DFT results

the gas-phase reaction Zr(NMe2)3(NEtMe) → Zr(NHMe)(NMe2)3 + C2H4 by transition-state theory on ωB97M(2)//PBE0-D3(BJ) (remark: not checked against measurements) => log10 k∞ (s⁻¹) at 200 °C -17.4, log10 k∞ (s⁻¹) at 300 °C -12.0, log10 k∞ (s⁻¹) at 400 °C -8.3
gas-phase reaction Mo(NMe2)5 → MoH(NMe2)4 + MeN=CH2 by transition-state theory on PBE0-D3(BJ) (remark: not checked against measurements) => log10 k∞ (s⁻¹) at 200 °C -2.0, log10 k∞ (s⁻¹) at 300 °C 0.7, log10 k∞ (s⁻¹) at 400 °C 2.6
gas-phase reaction SiF3(NHEt) → SiF3(NH2) + C2H4 by transition-state theory on ωB97M(2)//PBE0-D3(BJ) (remark: not checked against measurements) => log10 k∞ (s⁻¹) at 200 °C -21.7, log10 k∞ (s⁻¹) at 300 °C -15.6, log10 k∞ (s⁻¹) at 400 °C -11.2
gas-phase reaction ZnH(OEt) → ZnH(OH) + C2H4 by transition-state theory on ωB97M-V//PBE0-D3(BJ) (remark: not checked against measurements) => log10 k∞ (s⁻¹) at 200 °C -14.7, log10 k∞ (s⁻¹) at 300 °C -9.8, log10 k∞ (s⁻¹) at 400 °C -6.2
gas-phase reaction AlCl2(NHtBu) → AlCl2(NH2) + Me2C=CH2 by transition-state theory on ωB97M-V//PBE0-D3(BJ) (remark: not checked against measurements) => log10 k∞ (s⁻¹) at 200 °C -19.5, log10 k∞ (s⁻¹) at 300 °C -13.6, log10 k∞ (s⁻¹) at 400 °C -9.4
gas-phase reaction ZrCl3(StBu) → ZrCl3(SH) + Me2C=CH2 by transition-state theory on ωB97M-V//PBE0-D3(BJ) (remark: not checked against measurements) => log10 k∞ (s⁻¹) at 200 °C -3.4, log10 k∞ (s⁻¹) at 300 °C -0.3, log10 k∞ (s⁻¹) at 400 °C 1.9
gas-phase reaction ZnMe(nBu) → ZnHMe + C4H8, C4H8: 1-butene by transition-state theory on PBE0-D3(BJ) (remark: not checked against measurements) => log10 k∞ (s⁻¹) at 200 °C -7.3, log10 k∞ (s⁻¹) at 300 °C -3.8, log10 k∞ (s⁻¹) at 400 °C -1.3
gas-phase reaction TeH(hmds) → Te + SiMe3(NHSiMe3), hmds: bis(trimethylsilyl)amido by transition-state theory on r²SCAN-D4//PBE0-D3(BJ) (remark: not checked against measurements; the products need a change of spin) => log10 k∞ (s⁻¹) at 200 °C -1.4, log10 k∞ (s⁻¹) at 300 °C 1.2, log10 k∞ (s⁻¹) at 400 °C 2.9
the gas-phase reaction ZnHI → Zn + HI by transition-state theory on CCSD(T)//PBE0-D3(BJ) (remark: not checked against measurements) => log10 k∞ (s⁻¹) at 200 °C -14.1, log10 k∞ (s⁻¹) at 300 °C -9.2, log10 k∞ (s⁻¹) at 400 °C -5.7
gas-phase reaction HfCp2(OiPr)2 → HfCp2(OH)(OiPr) + propene by transition-state theory on ωB97M(2)//PBE0-D3(BJ) (remark: not checked against measurements) => log10 k∞ (s⁻¹) at 200 °C -15.4, log10 k∞ (s⁻¹) at 300 °C -10.3, log10 k∞ (s⁻¹) at 400 °C -6.6
gas-phase reaction Se(NEt2)2 → Se(NHEt)(NEt2) + C2H4 by transition-state theory on ωB97M(2)//PBE0-D3(BJ) (remark: not checked against measurements) => log10 k∞ (s⁻¹) at 200 °C -16.7, log10 k∞ (s⁻¹) at 300 °C -11.4, log10 k∞ (s⁻¹) at 400 °C -7.7
the gas-phase reaction HfCl3(OEt) → HfHCl3 + MeCHO by transition-state theory on ωB97M-V//PBE0-D3(BJ) (remark: not checked against measurements; the saddle lies below the separated products) => log10 k∞ (s⁻¹) at 200 °C -10.5, log10 k∞ (s⁻¹) at 300 °C -6.0, log10 k∞ (s⁻¹) at 400 °C -3.1
gas-phase reaction GeH3(NEt2) → GeH2 + HNEt2 by transition-state theory on ωB97M(2)//PBE0-D3(BJ) (remark: not checked against measurements) => log10 k∞ (s⁻¹) at 200 °C -10.9, log10 k∞ (s⁻¹) at 300 °C -6.6, log10 k∞ (s⁻¹) at 400 °C -3.6
the gas-phase reaction SiH3(StBu) → SiH2 + tBuSH by transition-state theory on r²SCAN-D4//PBE0-D3(BJ) (remark: not checked against measurements; the saddle lies below the separated products) => log10 k∞ (s⁻¹) at 200 °C -14.6, log10 k∞ (s⁻¹) at 300 °C -8.9, log10 k∞ (s⁻¹) at 400 °C -5.0
gas-phase reaction BiH2(NEt2) → BiH2(NHEt) + C2H4 by transition-state theory on r²SCAN-D4//PBE0-D3(BJ) (remark: not checked against measurements) => log10 k∞ (s⁻¹) at 200 °C -11.0, log10 k∞ (s⁻¹) at 300 °C -6.7, log10 k∞ (s⁻¹) at 400 °C -3.7
gas-phase reaction WO2HI → WO2 + HI by transition-state theory on CCSD(T)//PBE0-D3(BJ) (remark: not checked against measurements; the saddle lies below the separated products) => log10 k∞ (s⁻¹) at 200 °C -22.0, log10 k∞ (s⁻¹) at 300 °C -15.4, log10 k∞ (s⁻¹) at 400 °C -11.1
the gas-phase reaction La(OiPr)3 → La(OH)(OiPr)2 + propene by transition-state theory on ωB97M-V//PBE0-D3(BJ) (remark: not checked against measurements) => log10 k∞ (s⁻¹) at 200 °C -17.0, log10 k∞ (s⁻¹) at 300 °C -11.7, log10 k∞ (s⁻¹) at 400 °C -7.9
gas-phase reaction Sc(OEt)3 → Sc(OH)(OEt)2 + C2H4 by transition-state theory on PBE0-D3(BJ) (remark: not checked against measurements) => log10 k∞ (s⁻¹) at 200 °C -17.2, log10 k∞ (s⁻¹) at 300 °C -11.8, log10 k∞ (s⁻¹) at 400 °C -8.1
gas-phase reaction Ti(NMe2)3(OiPr) → Ti(NMe2)3(OH) + propene by transition-state theory on r²SCAN-D4//PBE0-D3(BJ) (remark: not checked against measurements) => log10 k∞ (s⁻¹) at 200 °C -13.6, log10 k∞ (s⁻¹) at 300 °C -8.8, log10 k∞ (s⁻¹) at 400 °C -5.5
gas-phase reaction TeH(tBu) → Te + isobutane by transition-state theory on r²SCAN-D4//PBE0-D3(BJ) (remark: not checked against measurements; the products need a change of spin) => log10 k∞ (s⁻¹) at 200 °C -3.8, log10 k∞ (s⁻¹) at 300 °C -0.8, log10 k∞ (s⁻¹) at 400 °C 1.3
gas-phase reaction Si(iPr)(OMe)3 → SiH(OMe)3 + propene by transition-state theory on CCSD(T)//PBE0-D3(BJ) (remark: not checked against measurements) => log10 k∞ (s⁻¹) at 200 °C -26.6, log10 k∞ (s⁻¹) at 300 °C -19.7, log10 k∞ (s⁻¹) at 400 °C -14.9
the gas-phase reaction InMe2(iBu) → InHMe2 + Me2C=CH2 by transition-state theory on ωB97M-V//PBE0-D3(BJ) (remark: not checked against measurements) => log10 k∞ (s⁻¹) at 200 °C -2.7, log10 k∞ (s⁻¹) at 300 °C 0.0, log10 k∞ (s⁻¹) at 400 °C 1.9
gas-phase reaction GaH2(vinyl) → GaH + C2H4 by transition-state theory on r²SCAN-D4//PBE0-D3(BJ) (remark: not checked against measurements) => log10 k∞ (s⁻¹) at 200 °C -12.7, log10 k∞ (s⁻¹) at 300 °C -8.1, log10 k∞ (s⁻¹) at 400 °C -4.9
gas-phase reaction Si(NEt2)4 → SiH(NEt2)3 + EtN=CHMe by transition-state theory on ωB97M(2)//PBE0-D3(BJ) (remark: not checked against measurements) => log10 k∞ (s⁻¹) at 200 °C -23.1, log10 k∞ (s⁻¹) at 300 °C -16.7, log10 k∞ (s⁻¹) at 400 °C -12.2